* ordered Mg$_{0.5}$Hg$_{0.5}$Te(110) [I$\bar{4}$2d], 13.7 Å thick layer: GGA-PBEsol IP 5.36 eV
* HgPbO3 [R-3], (11-20) surface, 8.7 Å film: r²SCAN IP 6.67 eV
* Li$_2$TiN$_2$(11$\bar{2}$0) [P$\bar{3}$m1], 4.6 Å thick layer: r²SCAN IP 3.84 eV
* BaNiO2 (100) surface [Cmcm], 5.6 Å film: r²SCAN IP 2.45 eV
* Cs$_2$NaScH$_6$, thin (110)-oriented layer, roughly 9 Å in thickness, outermost H sites occupied by F: GGA-PBEsol IP 5.13 eV
* In$_2$SbBi(110) [I$\bar{4}$2d], 4.7 Å thick layer: GGA-PBEsol IP 4.60 eV
* ordered Mg$_{0.5}$Cd$_{0.5}$Se(11$\bar{2}$0) [R$\bar{3}$m], 7.9 Å thick layer: DFT-LDA IP 5.32 eV
* InAl2P2As [P63mc], (10-10) surface, 10.4 Å film: MGGAC IP 5.40 eV
* CrS$_2$ [R3m], nanosheet, 1 monolayer: LAK IP 6.08 eV
* CrPO$_5$, nanosheet: mBEEF IP 7.99 eV
* Li<sub>2</sub>RbF<sub>3</sub> [Immm], (100) surface, film thickness 5.8 Å: HISS IP 9.09 eV
* RhPCl$_2$ [P3m1], nanosheet, 1 monolayer: HISS (remark: doubtful) IP 8.31 eV